{"formula": "ZnF2(110) facet", "case": "reaction Zn(NMe2)* + F* + Ga(NMe2)3(g) → Zn(NMe2)2* + GaF(NMe2)2(g) at a top Zn atom (originally bonded to 5 F), in-plane supercell area: 1.65 nm2", "xc": "r²SCAN+rVV10", "remark": "not checked against measurements; a state may be metastable", "reaction energy of the ligand's uptake [eV]": 0.29}
{"formula": "fluorine-terminated m-ZrO2(-111) with a F surface density of 18.0 nm⁻²", "case": "reaction Zr(OCH3)2* + F* + Si(CH3)3(OCH3)(g) → Zr(OCH3)3* + SiF(CH3)3(g) at a top Zr atom (originally bonded to already come out onto the surface, 6.4 Å from its site, and has 6 F), rebuilt surface, 1.33 nm² simulation cell", "xc": "RPBE//r²SCAN+rVV10", "remark": "not checked against measurements; includes a rearrangement of the surface; the surface has many rebuilt forms, and lower ones may exist; the surface is metastable, as it has a lower form", "reaction energy of the ligand's uptake [eV]": -0.11}